orthorhombic nitrosyl fluoride [P212121] | GW (G₀W₀@LDA) | calculated smallest direct gap 5.879 eV